Computed values

tetragonal Ti$_2$Ir$_2$Co$_2$ZnGa [P$\bar{4}$m2] by DFT-PBEsol -> minimum optical phonon frequency ω$_{min}$ at the Γ point (imaginary modes negative) 88.90 cm⁻¹
tetragonal Hf$_3$VNi$_4$ intermetallic [P4/mmm] by MACE-MPA-0 (machine-learned potential) -> minimum optical phonon frequency ω$_{min}$ at the Γ point (imaginary modes negative) 46.92 cm⁻¹
orthorhombic Hf$_4$C$_3$Se [Cmmm] by MACE-MPA-0 (machine-learned potential) -> minimum optical phonon frequency ω$_{min}$ at the Γ point (imaginary modes negative) 62.63 cm⁻¹
Sr2TaZrO6 [R-3] by MACE-MPA-0 (machine-learned potential) -> minimum optical phonon frequency ω$_{min}$ at the Γ point (imaginary modes negative) -29.98 cm⁻¹
tetragonal Ta$_2$Re intermetallic [I4/mmm] by DFT-PBEsol -> minimum optical phonon frequency ω$_{min}$ at the Γ point (imaginary modes negative) 153.6 cm⁻¹
tetragonal YAg$_5$Al$_2$ intermetallic [I4/mmm] by PET-OMat-S (machine-learned potential) -> minimum optical phonon frequency ω$_{min}$ at the Γ point (imaginary modes negative) 14.44 cm⁻¹
orthorhombic Fe$_5$PdNi$_6$ intermetallic [Immm] by EAM (force field) -> minimum optical phonon frequency ω$_{min}$ at the Γ point (imaginary modes negative) 89.47 cm⁻¹
monoclinic Ba$_2$Ag$_2$Te$_2$Se [C2/m] by MACE-MPA-0+D3(BJ) (machine-learned potential) -> minimum optical phonon frequency ω$_{min}$ at the Γ point (imaginary modes negative) 37.16 cm⁻¹